r2SCAN gives Ag₄In (10-11) (space group #166) (7.7 Å thick film) a surface energy γ of 0.69 J m-2.
r2SCAN predicts that the (110) surface of MgWRh2 (space group P4/mmm) (4.0 Å film) has an electronic DOS in a window of about ±0.2 eV centered on the Fermi energy of 0.797 states/eV per atom.
HSE03 gives Sc₂CrC₂ (001) (space group #12) (5.5 Å thick film) an electronic DOS in a window of about ±0.2 eV centered on the Fermi energy of 0.504 states/eV per atom.
WC gives YGaSe₂ (11-20) (space group #166) (4.0 Å thick film) an ionization energy of 5.02 eV.
optB88-vdW predicts that Rb₂CuTaSe₄ (010) (space group #70) (6.9 Å thick film) has an E_vac − E_CBM of 2.63 eV.
PBEsol gives Co₃NiCu₄ (space group #42) a computed bandgap of 0.00 eV.
r2SCAN predicts that a neutral Na vacancy (16-fold site) in Na6CoSe4 (space group P63mc) (44-atom cell) has an average outward relaxation of the first-neighbor shell around the defect of -0.035 Å and a largest host-atom relaxation distance of 0.266 Å.
HSE06 gives As substituting for Co (As_Co) in Co₂AlSi₂ (space group #164) (1 out of 12) an electronic DOS in a window of about ±0.4 eV centered on the Fermi energy of 0.179 states/eV per atom.
PBEsol predicts that Pd₂SnP (space group #62) has an E_form of -0.50 eV atom⁻¹.
vdW-DF-C09 predicts that the (110) surface of Heusler ZrNi2In (space group Fm-3m) (6.6 Å film) has an electronic DOS in a window of about ±0.2 eV centered on the Fermi energy of 0.600 states/eV per atom.
HSE06 predicts that Fe₅Si (010) (space group #65) (17.7 Å thick film) (remark: doubtful) has an electron work function of 5.02 eV.
PBEsol predicts that K₂Pd₃Se₄ (space group #69) (remark: without LO-TO splitting) has an ω_max(Γ) of 258 1/cm.